Computed values

a-Ga-Zn-O (cation ratio Ga:Zn = 5:1), Zn atom (neighbours O at 1.96, 1.96, 2.00 and 2.12 Å; H at 1.93 Å; nearest metal Ga at 2.83 Å; 1.93 Å from the defect) at interstitial H (charge 0; as H on metal; nearest metals Zn at 1.9 Å, Ga at 2.2 Å, Ga at 2.8 Å, Ga at 2.9 Å and Ga at 3.0 Å) | LAK on r²SCAN geometries (remark: a learned potential made the glass; the isotropic part lacks core polarization; this form is never the stable one in HSE06) | Fermi contact term a_iso for ⁶⁷Zn -36.7 MHz | principal ⁶⁷Zn HFCC (smallest in magnitude) -28.2 MHz | ⁶⁷Zn HFC tensor principal value of intermediate magnitude -36.9 MHz | ⁶⁷Zn hyperfine principal value (largest in magnitude) -45.1 MHz
Nb (Im-3m), magnesium at a substitutional site | PBEsol + defect scattering theory | residual resistivity per atomic percent in the dilute limit 4.34 μΩ cm per at.%
gas-phase addition of SiH2Cl2 to MoO2Cl2 to form MoO(SiH2ClO)Cl3 | ωB97X-D3(BJ) | ΔrS(298 K, 1 bar) -167.2 J/(mol K) | vibrational zero-point term in ΔrH 4.3 kJ mol⁻¹
the reaction CH3CHCH2* → CH3CHCH* + H* on Co(0001) | rev-vdW-DF2 (remark: not checked against measurements) | energy of reaction with all species adsorbed separately -0.02 eV